tetragonal N4 Ta1 Zr4(001) surface (I4/m, No. 87), 4.6 Å thick film by HSE06 → work function Φ 2.7 eV
MoRu10Co (R-3) by AM05 → average DOS within approximately ±0.4 eV of the Fermi level 1.124 states/eV per atom
tetragonal Bi1 In1 Mg14 (P4/mmm, No. 123), neutral antisite bismuth on the magnesium sublattice (Bi_Mg) (site 3 of 5), pure-element reservoirs, 32-atom supercell by HSE06 (remark: doubtful: it includes the strain energy of another functional's geometry) → ΔEf 0.2 eV
tetragonal As2 Pd4 Sb2 Zr3 (I-42m, No. 121) by rSCAN → electron effective mass 0.30 m_e
rhombohedral Ir1 La1 Ni2 (R3m, No. 160) by r2SCAN → mean atomic volume 19 A^3/atom
AuAsTe (P-1), (001) surface, 12.1 Å film by HSE06 → calculated band-gap energy 0.0 eV
NiAs-type CoS(10-10) surface (P6_3/mmc, No. 194), 5.7 Å thick film by LDA (remark: doubtful: it includes the strain energy of another functional's geometry) → specific surface energy 0.7 J m-2
cubic Cd1 O1 (Fm-3m, No. 225), gallium substituting for cadmium (Ga_Cd), sublattice concentration 1/16 by r2SCAN → energy of substitution -1.0 eV
tetragonal Fe2 Ni2 Pd1 Pt1(101) surface (P4/mmm, No. 123), 5.1 Å thick film by r2SCAN → calculated band-gap energy 0.0 eV
tetragonal Al1 Co4 Fe3 (P4/mmm, No. 123), cadmium substituting for aluminum (Cd_Al), sublattice concentration 1/4 by PBEsol (remark: doubtful) → spin polarization P close to the Fermi level -41.34 %
monoclinic S2 Zr1 (C2/m, No. 12) by HSE06 → calculated largest gap near EF 1.789 eV, calculated energy gap between occupied and unoccupied states 1.789 eV; vs experiment: S2 Zr1 (P-3m1): band gap 1.82 eV
trigonal Ag1 Al5(10-10) surface (P-3m1, No. 164), 9.9 Å thick film by mBEEF (remark: doubtful: it includes the strain energy of another functional's geometry) → specific surface energy 0.9 J m-2
trigonal Hf2 S6 Sn1 (P-31m, No. 162), two-dimensional (2D) nanosheet, 3L by r2SCAN+D3(BJ) → directionally averaged hole effective mass (harmonic mean) 2.265 m_e
β-MgMoO4, sodium substituting for magnesium (Na_Mg) (site 1 of 2), sublattice concentration 1/8 by DD-r2SCANH → calculated energy gap between occupied and unoccupied states 3.552 eV, M_tot per cell 1 μB, max. atomic spin moment ms 0.435 μB
trigonal Ni2 Pt1 Zn3 Zr3 (P31m, No. 157), neutral antisite zirconium on the nickel sublattice (Zr_Ni), pure-element reservoirs, 27-atom supercell by r2SCAN+rVV10 → ΔEf 2.9 eV
tetragonal Co4 Ni4 Pd5 (I4/m, No. 87) by EAM (force field) → mean atomic volume 13 A^3/atom
cubic Ag1 B1 C4 N4 (P-43m, No. 215), ruthenium substituting for silver (Ru_Ag), sublattice concentration 1/4 by r2SCAN → M_tot per cell 3 μB
LiCd2AlSe4 (I-4), Sn substituting for Al, 1 in 5 by HSE06 → calculated largest gap near EF 1.496 eV, M_tot per cell 1 μB, max. atomic spin moment ms 0.133 μB
Ti8MnWCo2 (C2/m) by r2SCAN → mean bond length at the Mn site for 8-fold coordination 2.560 Å, mean bond length at the W site for 8-fold coordination 2.647 Å
LaY5As6 (C2/m) by PBEsol → average DOS within approximately ±0.4 eV of the Fermi level 0.138 states/eV per atom, Hill-averaged shear modulus GH 50.78 GPa, E_VRH 125.8 GPa, ν_VRH 0.238, polycrystalline longitudinal sound velocity 5.037 km/s, transverse wave speed cT in a polycrystalline solid 2.953 km/s
monoclinic C3 Si2 Ta1 (Cm, No. 8), neutral antisite carbon on the silicon sublattice (C_Si) (site 4 of 4), 36 atoms/cell by OFR2 → average DOS within approximately ±0.4 eV of the Fermi level 0.243 states/eV per atom
SnGeS3 (P21/c) by r2SCAN+rVV10 → electron effective mass 1.05 m_e
monoclinic Cr2 Pt4 Rh3 (C2/m, No. 12) by TM (remark: not the ground state) → average DOS within approximately ±0.2 eV of the Fermi level 1.154 states/eV per atom, spin polarization P close to the Fermi level 26.31 %, max. atomic spin moment ms 2.503 μB
tetragonal Fe1 Ir1 Rh1 V1 (I-4m2, No. 119), neutral antisite iron on the rhodium sublattice (Fe_Rh), 32 atoms/cell by r2SCAN (remark: doubtful) → average DOS within approximately ±0.4 eV of the Fermi level 0.756 states/eV per atom, spin polarization P close to the Fermi level -3.91 %, M_tot per cell 2.061 μB, max. atomic spin moment ms 3.161 μB